Computed values

With HSE06, we obtain for CaMgTl2Br3Cl3 [P1, No. 1] (remark: doubtful: it includes the strain energy of another functional's geometry) an energy of mixing ΔE_mix (reference states: CaMgTl2Cl6 and CaMgTl2Br6, both in space group R-3) of -2.455 meV/atom.